{"formula": "wurtzite gallium(III) nitride", "case": "tin-on-gallium substitution complexed with a manganese-on-gallium substitution (SnGa–MnGa), q = 0, S = 5/2, approximately C1 symmetry", "xc": "DD-PBE0 on HSE06 geometries", "total net spin on gallium atoms [electrons]": 0.11, "total net spin on manganese atoms [electrons]": 4.52, "total net spin on nitrogen atoms [electrons]": 0.36, "total net spin on tin atoms [electrons]": 0.01}
{"formula": "beta-gallia", "case": "lithium-on-gallium substitution complexed with a hafnium-on-gallium substitution (LiGa–HfGa), charge +1, spin 1, on the Ga site with 4 O at a mean 1.84 Å and the Ga site with 6 O at a mean 2.00 Å, about C1 symmetry", "xc": "DFT-HSE06", "total net spin on gallium atoms [electrons]": -0.04, "total net spin on hafnium atoms [electrons]": 0.00, "total net spin on lithium atoms [electrons]": 0.00, "total net spin on oxygen atoms [electrons]": 2.04}